{"formula": "bcc Mo(001) / Ni-terminated CsCl-type NiAl(001) junction", "case": "stack given from the bottom upwards, 4:5 matched surface cells, coherency strain up to 0.8%, azimuthal misorientation 27° between successive crystals' close-packed rows", "xc": "r²SCAN", "remark": "an idealized interface", "net Bader charge per area of the lower Mo [e/nm²]": 3.4, "net Bader charge per area of the upper NiAl [e/nm²]": -3.4}